DFT results

Formula	Symmetry	Case	Functional	Result
TiZnBi	-	(001) film, about 14 Å thick ({001} on the underlying tetragonal axes), with Sb for the outermost Bi	HSE03+SOC	density of states within about 0.2 eV of the Fermi level 0.489 states/eV per atom
Ba-Pd-Ga compound BaPdGa	P2₁3	(110) surface plane, d_slab = 9.6 Å	HSE12	theoretical band gap 0.00 eV
Ti4TaRu5	P4/mmm	(110) surface, 8.7 Å film	MACE-MPA-0 (machine-learned potential)	surface energy 2.27 J/m²
strontium zinc mercury oxide (Sr₄Zn₃HgO₈)	R3̄m	-	MACE-MPA-0+D3(BJ) (machine-learned potential)	bulk modulus 63 GPa
Sr-Ir-In-Ga compound SrIrIn₂Ga₂	Pmma	(001) surface plane, d_slab = 14.5 Å	r2SCAN	density of states within about 0.2 eV of the Fermi level 0.457 states/eV per atom
strontium palladium silicide (SrPd₄Si)	Pmma	neutral Sr interstitial (Srᵢ), supercell size: 24 atoms	HSE06	density of states within about 0.4 eV of the Fermi level 0.316 states/eV per atom
GeSe2	Fdd2	W substituting for Ge (site 1 of 2), 1 in 12	B1WC	theoretical gap between filled and empty levels 1.234 eV
Zr₁₅C₁₀N₂O₃	Cm	close dopant pair	r2SCAN	lattice constant a 5.735 Å; lattice constant b 9.933 Å; lattice constant c 13.61 Å; shortest distance between the two N atoms 3.311 Å